{"compound": "amorphous InGaZnO4 of low density (4.75 g/cm³)", "system": "O atom (bonded to 1 In, 1 Ga and 2 Zn; 3.59 Å from the defect) at an O vacancy (charge +2; the missing O was bonded to 2 In and 2 Zn; nearest metals Zn at 1.9 Å, Zn at 2.3 Å, In at 2.3 Å, In at 3.0 Å and Zn at 3.3 Å)", "method": "HSE06 on r2SCAN geometries", "remark": "such values missed their lab check; a learned potential made the glass; the structure isn't a minimum in HSE06; includes a lasting rearrangement of the glass", "¹⁷O quadrupolar coupling constant C_Q [MHz]": 4.26}